{"compound": "tetragonal Fe8Pt", "space_group": "I4/mmm", "method": "r²SCAN", "atomic volume [Å3/atom]": 12}
{"compound": "La2ScNi9", "space_group": "R-3m", "method": "r²SCAN", "atomic volume [Å3/atom]": 14}
{"compound": "monoclinic Ca2EuI6", "space_group": "C2/m", "method": "r2SCAN+rVV10", "atomic volume [Å3/atom]": 42}
{"compound": "monoclinic Pa2IrS6", "space_group": "P2_1/c", "method": "r²SCAN", "atomic volume [Å3/atom]": 20}
{"compound": "rhombohedral CsNF6", "space_group": "R-3m", "method": "r²SCAN", "atomic volume [Å3/atom]": 16}
{"compound": "CoCu2Al3", "space_group": "P4/mmm", "method": "r²SCAN", "atomic volume [Å3/atom]": 12}
{"compound": "trigonal Ca3ZnGe5O14", "space_group": "P321", "method": "r²SCAN", "atomic volume [Å3/atom]": 12}
{"compound": "hexagonal Ni2SbTe", "space_group": "P-6m2", "method": "r²SCAN", "atomic volume [Å3/atom]": 18}
{"compound": "monoclinic Li4Mn3Sn(PO4)4", "space_group": "Pm", "method": "r2SCAN+U", "atomic volume [Å3/atom]": 11}
{"compound": "orthorhombic ordered AgSn0.5Si0.5Te2", "space_group": "Fmm2", "method": "r2SCAN+rVV10", "atomic volume [Å3/atom]": 31}
{"compound": "tetragonal Ca2Ag3ZnAl4", "space_group": "P-4m2", "method": "r²SCAN", "atomic volume [Å3/atom]": 20}
{"compound": "tetragonal Sc5NiRh4", "space_group": "P4/mmm", "method": "r²SCAN", "atomic volume [Å3/atom]": 16}